First-principles data

ωB97M-V//r2SCAN+rVV10 predicts that the reaction O-H* + AlCl3 → O-AlCl2* + HCl (first ligand exchange) on hydroxylated anatase TiO₂(001) with 4.7 terminal OH/nm² (1.28 nm² surface cell) (remark: not checked against measurements) has an adsorption energy before reaction (negative if bound) of -2.20 eV, a reaction energy (from the separated reactants to the separated products) of -1.65 eV, a reaction energy (from the separated reactants to the adsorbed products, before desorption) of -1.96 eV and a desorption energy of the gaseous product of 0.31 eV.
PBEsol on HSE06 geometries gives a C-on-O substitution next to a Zr-on-Hf substitution in monoclinic hafnium oxide (charge -1, spin 1/2, on the O site with 4 Hf at a mean 2.20 Å, about C1 symmetry, nucleus: Hf with 6 O at 2.08 to 2.24 Å and 1 C at 2.21 Å, 2.21 Å from the atom with the most spin) (remark: this charge is never the stable one) a net spin on the atom (in its Voronoi cell) of 0.000 electrons.
optB88-vdW//rev-vdW-DF2 gives AlH(CH₃) on the Al-terminated (110) surface of Al₃Ta precovered with 5.7 I/nm² (surface cell area 1.4 nm²) (remark: the same calculation in rev-vdW-DF2 missed its lab check on clean surfaces; the layer rearranges into a higher form than its reference, and a lower one may exist; an adsorbed state may be short-lived) a formation energy (against Al(s) and CH4(g)) of -0.29 eV and a change in adsorption energy from the clean surface (positive if weaker) of -0.24 eV.
RPBE ΔSCF on r2SCAN+rVV10 geometries gives a C atom (bonded to 3 H and N; C-N 1.36 Å; one of 2 alike) of intact adsorbed HfCp(NMe2)3 on 0.25 ML O(fcc)/Ir(111)-(2×2) (θ = 0.98 nm⁻²) (remark: not checked against measurements) a core-level C 1s binding-energy shift (relative to C bonded to 3 H and N in gaseous HfCp(NMe2)3, after adding the adsorbate-free surface's work function) of -0.51 eV.
RPBE//rev-vdW-DF2 predicts that the reaction Ru(C6H6)(chd)* → Ru(chd)* + C6H6* on Al-terminated RuAl(100) precovered with 4.3 C2H5 per nm² (1.61 nm² cell, chd: 1,3-cyclohexadiene) (remark: the barrier may be too high, as the path starts above the reactants' lowest state; the saddle has no imaginary mode on a rigid slab; the clean surface's value is doubtful) has an energy of the transition state less that on the clean surface, both relative to the gas of 2.18 eV.
HISS gives a Ge-on-Si substitution next to a P-on-Si substitution in β-silicon nitride (total spin moment of 1 μB in the 0 charge state and 0 μB in the -1 charge state, with a metastable structure in the -1 charge state) (remark: one charge is never the lowest (negative U); this method missed its lab check) a transition level above valence band (0/-1) of 4.98 eV and a transition level below conduction band (0/-1) of 1.65 eV.
r2SCAN+rVV10 predicts that InMe3 adsorbed on Ge(110), with one H on each top Ge atom (molecular adsorbate, areal density 0.74 nm⁻²) (remark: not checked against measurements) has an adsorption energy (negative if bound) of -0.49 eV.
DD-PBE0 on HSE06 geometries gives a Ca-on-Al substitution next to a Si-on-Al substitution in corundum (alumina) (charge +1, spin 1/2, about C1 symmetry, nucleus: O with 4 Al at 1.87 to 2.18 Å and 1 O at 2.12 Å, with the most spin) an isotropic ¹⁷O hyperfine coupling a of -66.6 MHz, an axial ¹⁷O hyperfine coupling b (A∥ = a + 2b) of -84.8 MHz, a quadrupole coupling eQVzz/h of ¹⁷O of -8.89 MHz and a net spin on the atom (in its Voronoi cell) of 0.514 electrons.
r2SCAN+rVV10 predicts that the reaction Si-O + H2 → Si-H + H-O of one molecule with one Si-O bond in amorphous Hf2Si2O5N2 (at one 1.61 Å bond picked for a low transition state, with the attacked Si bonded to 3 O and 1 N, and the leaving O to 1 Si and 1 Hf at an angle of 97° to the bond) (remark: a learned potential made the glass; other bonds change too; the attacked bond doesn't fully break) has a zero-point correction to the reaction energy (from the free gas and the empty glass) of 0.25 eV.
r2SCAN+rVV10 gives a surface Al atom (bonded to 3 N, and to Br of the adsorbate; 1.7 Å below the adsorbate-free surface's top heavy atom) beside reacted HBr (split into Br (on Al) and H (on F)) on AlN(0001) surface with three F atoms per four surface Al atoms (θ = 1.00 nm⁻²) (remark: the slab has an unscreened polarization field; other products may be lower) a shortest bond length Al-N of 1.89 Å, a longest bond length Al-N of 1.91 Å and a bond length Al-Br (to the adsorbate) of 2.38 Å.
HSE06 predicts that interstitial H near the pseudomorphic Al₀.₅Ga₀.₅N/GaN(0001) interface (0.1 Å into the Al0.5Ga0.5N from interface 2, the N face, (000-1), of GaN against Al0.5Ga0.5N, bonded to 1 Ga + 1 N at charge +1, bonded to 2 Al + 1 Ga at charge -1) (remark: one site in one model; one charge is only metastable; this method missed its lab check) has a transition level above valence band of GaN (+1/0) of 3.61 eV, a transition level below conduction band of GaN (+1/0) of -0.40 eV, a transition level above valence band of Al0.5Ga0.5N (+1/0) of 3.96 eV and a transition level below conduction band of Al0.5Ga0.5N (+1/0) of 0.19 eV.
LAK on r2SCAN geometries gives an H atom (neighbours Ga at 1.70 Å (which has 4 O), Ga at 1.71 Å (2 O); nearest O at 2.37 and 2.58 Å) at an O vacancy holding one H (charge 0; as H on metal; the missing O was bonded to 3 Ga; nearest metals Ga at 1.9 Å, Ga at 2.2 Å, Ga at 2.3 Å, Ga at 3.0 Å and Ga at 3.5 Å) in Ga₂O₃ with an amorphous structure (remark: not checked against measurements; a learned potential made the glass; this form is never the stable one in HSE06) an isotropic ¹H hyperfine coupling of 92 MHz, a principal ¹H hyperfine value (smallest in size) of 87.0 MHz, a principal ¹H hyperfine value (middle in size) of 89.0 MHz and a principal ¹H hyperfine value (largest in size) of 102 MHz.
r2SCAN with a full core hole gives an O atom (neighbours In at 2.14 Å (which has 5 O), In at 2.17 Å (6 O), In at 2.19 Å (5 O), In at 2.25 Å (5 O); 2.91 Å from the defect) at an O vacancy (charge +2; the missing O was bonded to 2 In and 2 Zn; nearest metals Zn at 2.0 Å, In at 2.2 Å, Zn at 2.3 Å, In at 2.4 Å and In at 3.6 Å) in amorphous In-Zn oxide (In:Zn = 2:1) (1 eV broadening, energy scale calibrated to ZnO's measured peak) (remark: not checked against measurements; a learned potential made the glass; includes a lasting rearrangement of the glass) a peak cross-section of the O K-edge absorption (1st of 4 peaks) of 1.17 Mb, a peak cross-section of the O K-edge absorption (2nd of 4 peaks) of 0.67 Mb, a peak cross-section of the O K-edge absorption (3rd of 4 peaks) of 0.60 Mb and a peak cross-section of the O K-edge absorption (4th of 4 peaks) of 0.41 Mb.
PBE0-D3(BJ)/SMD//B3LYP-D4 predicts that aqueous Si-O scission with F⁻ as the etching species (SiF₃-OSi(OH)₃ cluster for SiO₂) (1 M etchant, 6 more waters treated explicitly, associative channel) (remark: this method missed its lab check; the change with temperature is unreliable) has a log10 of the Eyring rate per bond in s⁻¹ (80 °C, 1 mol/L of etchant) of 7.8.
r2SCAN ΔSCF on r2SCAN+rVV10 geometries gives a Cl atom (in Cl3W; bonded to W; one of 3 alike) of the adsorbed product of the step WCl4* → WCl3* + Cl* (earlier: WCl5 dissociates at its bond to Cl) on bare Pt(111) slab (θ = 0.94 nm⁻²) (remark: its lab check passed, but had no case like this; the program warned about the relaxation's electronic state; the product may have lower forms) a core-level Cl 2p3/2 binding energy (from the Fermi level, calibrated to one measured line) of 198.23 eV.
DD-r2SCAN gives a Li-on-Ga substitution next to an O-on-N substitution in alpha-gallium nitride (net spin moment: 1 μB for charge 0, 0 μB for charge -1) (remark: from an extrapolated curve; such values missed their lab check) a relaxation energy (charge 0, from the geometry of charge -1) of 0.69 eV and a Huang Rhys factor (charge 0, from the geometry of charge -1) of 17.